| Crystal | Symmetry | Case | Method | Remark | Specific surface energy [J m-2] |
|---|---|---|---|---|---|
| Ti3Mo3Ge2Si | P-62m | (10-10) surface, 6.0 Å film | optPBE-vdW | doubtful: it includes the strain energy of another functional's geometry | 2.12 |
| Au3Ni4 | I4/mmm | (100) slab, film 4.1 angstroms in thickness | GGA-PBEsol | - | 1.81 |
| Fe6HfSn6 | P6/mmm | (10-11) slab, film 4.1 angstroms in thickness | mBEEF | not the ground state; doubtful: it includes the strain energy of another functional's geometry | 1.04 |
| HfTi2Al2 | P4/mbm | (100) surface, 14.7 Å film | r2SCAN+SOC | doubtful: it includes the strain energy of another functional's geometry | 2.13 |
| Co2CsS2 | I4/mmm | (101) slab, film 10.7 angstroms in thickness | r²SCAN | - | 0.49 |
| Ag2SrZn2 | P4/nmm | (100) slab, film 4.5 angstroms in thickness | BEEF-vdW | doubtful: it includes the strain energy of another functional's geometry | 0.63 |
| Rh3Ru | P63/mmc | (10-10) slab, film 9.3 angstroms in thickness | r²SCAN | - | 2.47 |
| HgSTe3Zn3 | Amm2 | (010) slab, film 21.2 angstroms in thickness | SevenNet-0 (machine-learned potential) | - | 0.20 |
| Au4Zn | R-3m | (10-11) surface, 10.0 Å film | r²SCAN | - | 0.89 |
| HgMgTe2 | I-42d | (110) slab, film 13.7 angstroms in thickness | r2SCAN+D3(BJ) | - | 0.36 |
| Pd2Pt8Rh | C2/m | (001) slab, film 17.8 angstroms in thickness | r²SCAN | - | 1.99 |
| NbRh | P4/mmm | (101) slab, film 9.1 angstroms in thickness | r2SCAN+D3(BJ) | - | 2.86 |
| N2TaW | Cmc21 | (110) slab, film 4.1 angstroms in thickness | r²SCAN | - | 2.62 |
| ZrAu2Ga | Fm-3m | (110) surface, 4.6 Å film | PBEsol+SOC | - | 1.20 |
| Ag2Au6Ge | Cmmm | (010) slab, film 21.1 angstroms in thickness | r2SCAN+SOC | - | 1.02 |
| CoNi2Te2 | Ibam | (010) slab, film 15.5 angstroms in thickness | r²SCAN | - | 0.38 |
| LiSe2Zr | P-3m1 | (11-20) slab, film 11.0 angstroms in thickness | PET-OMAD-S (machine-learned potential) | - | 0.80 |
| MoV3 | Cmcm | (001) slab, film 6.4 angstroms in thickness | GGA-PBEsol | - | 2.85 |
| Co3Cu3Ta2 | Cm | (010) slab, film 3.6 angstroms in thickness | EAM (force field) | - | 2.10 |
| IrLaMgSi2 | I-4m2 | (100) slab, film 6.2 angstroms in thickness | optB86b-vdW | doubtful: it includes the strain energy of another functional's geometry | 1.65 |
| InPt2U2 | P42/mnm | (100) slab, film 14.8 angstroms in thickness | GGA-PBEsol | - | 1.76 |
| C54 Al2Ru | - | (001) slab, film 11.0 angstroms in thickness | DFT-LDA | doubtful: it includes the strain energy of another functional's geometry | 2.24 |
| CoRu3 | P63/mmc | (10-10) slab, film 9.1 angstroms in thickness | MACE-MPA-0 (machine-learned potential) | - | 2.59 |
| Au3Ca2Pd2 | C2/m | (001) slab, film 19.2 angstroms in thickness | HSE | doubtful: it includes the strain energy of another functional's geometry | 0.99 |